{"compound": "scheelite-type SrMoO4", "space_group": "I41/a", "system": "N on O's site", "method": "r2SCAN with HSE06 band edges", "remark": "further charges may be stable", "full width at half maximum of the emission band at 300 K for electron capture at charge 0 [eV]": 0.65}
{"compound": "half-Heusler TiRhSb", "space_group": "F-43m", "system": "(100) surface, ending in Rh over TiSb and, on the other side, ending in TiSb over Rh", "method": "r²SCAN", "averaged surface energy E_surf [J/m2]": 1.95, "tensile surface stress averaged over both faces and all in-plane directions [N/m]": 2.0}
{"compound": "La3Pd4Zn4", "space_group": "No. 71", "system": "(100)-oriented surface, top layer La3Pd4Zn4, then La3Pd4Zn4", "method": "r²SCAN", "work function Φ [eV]": 3.47}
{"compound": "perovskite CaSnO3", "system": "(100)-oriented surface, top layer 2 O, then Ca, from the bulk band edges", "method": "r²SCAN", "electron affinity χ [eV]": 4.02}
{"compound": "Y3BiSe6", "space_group": "P21/m", "system": "Se vacancy, site 2e at 0.38 0.25 0.53", "method": "r2SCAN+rVV10 with HSE06 band edges", "remark": "further charges may be stable", "transition level (+2/0) above E_v [eV]": 1.08, "transition level (+2/0) below E_c [eV]": 1.07}
{"compound": "molybdenite (MoS2)", "space_group": "No. 194", "system": "interstitial aluminum (Al_i)", "method": "HSE", "remark": "further charges may be stable", "triple donor level (+3/+2) above E_v [eV]": 0.15, "triple donor level (+3/+2) below E_c [eV]": 1.30, "double donor level (+2/+1) above E_v [eV]": 0.47, "double donor level (+2/+1) below E_c [eV]": 0.99, "donor level (+1/0) above E_v [eV]": 1.36, "donor level (+1/0) below E_c [eV]": 0.09}
{"compound": "C9H7AgBF4N7", "space_group": "No. 11", "system": "(001)-oriented surface, top layer 2 F, then B", "method": "r2SCAN+rVV10", "surface relaxation Δz of the outer F atoms (relative to the slab center, outward positive) [Å]": -0.28}
{"compound": "SmCu4Ag", "space_group": "No. 216", "system": "(110)-oriented surface, top layer a half layer of Cu, then SmCu2Ag", "method": "r²SCAN", "specific surface energy [J/m2]": 1.55}
{"compound": "alpha-Al2O3", "space_group": "R-3c", "system": "interstitial H next to interstitial O", "method": "PBE0", "association energy (positive = bound) for H_i^• + O_i^• -> (H_i-O_i)^•• [eV]": -0.15, "association energy (positive = bound) for H_i^• + O_i^× -> (H_i-O_i)^• [eV]": 0.38, "association energy (positive = bound) for H_i^• + O_i′′ -> (H_i-O_i)′ [eV]": 1.83}
{"compound": "Cd2SnBr6", "space_group": "No. 12", "method": "r2SCAN+rVV10", "cell volume per atom [Å^3/atom]": 30.6}
{"compound": "cubic CaF2", "system": "oxygen dopant on a fluorine site (O_F)", "method": "DD-RSH-CAM", "PL band width W(300 K) for hole capture by the -1 state [eV]": 0.85}
{"compound": "SnNb2Te4", "space_group": "P21/c", "method": "r2SCAN+rVV10", "exfoliation energy normalised by in-plane area [meV/Å²]": 19.2, "E_exf per atom [meV atom⁻¹]": 75, "depth of the monolayer valence band maximum below the vacuum level [eV]": 4.74}